Simulation summary

We ran hybrid DFT (HSE06) on V_O near the orthorhombic HfO₂(100)/amorphous Al₂O₃ interface (0.7 Å into the amorphous Al2O3 from interface 1, total charge 0, reaction: the O vacancy + H2 → 2 H on its cations) (remark: one path at one site in one model; may include a change elsewhere in the stack; not checked against measurements) and found that its EFS − E(site⁰) − E(H₂, gas) is -1.12 eV.
When an O vacancy near the interface of HfO2 on Ga-terminated GaAs(001) (0.1 Å into the GaAs from interface 1, the upper cation-terminated (001) face of GaAs against HfO2, total charge 0, reaction: the O vacancy + H2 → 2 H on its cations) is calculated with HISS (remark: one path at one site in one model; the products have a lower arrangement; not checked against measurements), the EFS − E(site⁰) − E(H₂, gas) is 0.66 eV.